optB88-vdW predicts that TiAg$_{2}$ (P4/nmm, No. 129) has a mean density of states in a window of roughly ±0.2 eV centred on E$_{F}$ of 0.564 states/eV per atom.